Computed values

Q: What does LAK on r2SCAN geometries give for an O atom (bonded to 2 In and 1 Zn; 3.63 Å from the defect) at an O vacancy holding two H (charge +2; as one H on metal and a hydroxyl; the missing O was bonded to 1 In and 3 Zn; nearest metals Zn at 1.9 Å, In at 1.9 Å, Zn at 2.0 Å, Zn at 3.1 Å and Zn at 3.2 Å) in amorphous InGaZnO4 of low density (4.75 g/cm³) (remark: such values missed their lab check; a learned potential made the glass; the sign means little, as η is near 1)?
A: The ¹⁷O quadrupole coupling constant (C_Q) is -3.23 MHz.